First-principles data

orthorhombic SrCdMn₂O₆ [Pmn2₁, orthorhombic] by r2SCAN+U => volume per atom 10.7 Å³ per atom
O3-NaCrO₂ [R3̄m, rhombohedral] by r²SCAN => volume per atom 10.1 Å³ per atom
orthorhombic CeTa₄B₅ [Cmcm, orthorhombic] by GGA-PBE => volume per atom 12.9 Å³ per atom
MnPdAs [P4/nmm] by GGA-PBE => volume per atom 16.3 Å³ per atom